DFT results

Crystal	Space group	Functional	Result
orthorhombic CoNi2Zn3	Cmmm	r2SCAN	Vzz(Co) 0.72 ×10²¹ V/m²; ηQ(Co) 0.99; modulus of the cobalt nuclear quadrupole coupling e²Qq/h 7.29 MHz; highest nuclear quadrupole resonance frequency of cobalt 1.40 MHz
WMoSe2S2	P-6m2	r2SCAN+rVV10	valence-band hole effective mass within the ab plane 0.71 mₑ; mh* along c 1.1 mₑ
orthorhombic BiPdSe3Y	Cmcm	r2SCAN+rVV10	ratio of absorption cross-section to particle volume for a small sphere suspended in water at wavelengths of 400 to 700 nm 11 μm²/μm³; ratio of absorption cross-section to particle volume for a small sphere suspended in water at wavelengths of 700 to 1350 nm 2.1 μm²/μm³
monoclinic In2PdPt2	C2/c	r2SCAN	average interband ε₂ between 800 and 2500 nm 38
cubic CaPd4Sr	F-43m	r2SCAN	Pd 4d orbital occupancy per atom 9.5; occupied Pd 4d band center relative to the Fermi level -2.75 eV
Hf2MoAu	P4/mmm	r2SCAN	450 nm reflectance 48 %; 550 nm reflectance 47 %; 633 nm reflectance 47 %; 650 nm reflectance 48 %
cubic Al20Cr2Pr	Fd-3m	r2SCAN	Vzz(Pr) 0.00 ×10²¹ V/m²; Vzz(Cr) -1.68 ×10²¹ V/m²; ηQ(Cr) 0.00; modulus of the chromium nuclear quadrupole coupling e²Qq/h 6.10 MHz; highest nuclear quadrupole resonance frequency of chromium 3.05 MHz
YVCo2Sb2	Pmn21	r2SCAN	formation energy relative to the convex hull 118 meV per atom; E_coh 4.36 eV atom⁻¹; density 7.52 g/cm3; DFT+SOC formation energy -0.467 eV atom⁻¹
rhombohedral B6CaNi12	R-3m	r2SCAN	ρ × λ (worst axis) 14.6 ×10⁻¹⁶ Ω m²
CeNi2Si2	I4/mmm	r2SCAN	ratio of absorption cross-section to particle volume for a small sphere suspended in water at wavelengths of 400 to 700 nm 20 μm²/μm³; ratio of absorption cross-section to particle volume for a small sphere suspended in water at wavelengths of 700 to 1350 nm 5.2 μm²/μm³
orthorhombic C8H16Br4S4Sn	Cmcm	r2SCAN+rVV10	Vzz(Sn) 4.97 ×10²¹ V/m²; ηQ(Sn) 0.79
FeRh4Ge2	R-3m	r2SCAN	L* (CIELAB colour) 79; CIELAB a* (+ red, − green) 0.00; yellowness (b*) 4; C*ab 4